{"formula": "SiBr₂(CH₃)₂* → SiBr₂CH₃* + CH₃* on Mo(110)", "xc": "harmonic transition-state theory on RPBE//rev-vdW-DF2", "remark": "the path may rise further; only an estimate, as no saddle converged; further bonds break past the saddle; the reactant is unbound in this method, so this means little", "200 °C forward rate constant, log10(k/s⁻¹)": 9.7, "300 °C forward rate constant, log10(k/s⁻¹)": 10.2, "400 °C forward rate constant, log10(k/s⁻¹)": 10.5}
{"formula": "CH₂CHO(ads) → CH₂CO(ads) + H(ads) on the Ru(0001) surface", "xc": "harmonic transition-state theory on rev-vdW-DF2", "remark": "this method missed its lab check on barriers", "200 °C forward rate constant, log10(k/s⁻¹)": 12.1, "300 °C forward rate constant, log10(k/s⁻¹)": 12.3, "400 °C forward rate constant, log10(k/s⁻¹)": 12.5, "log10 kb (s⁻¹ per site, unit coverages) at 300 °C": 8.6}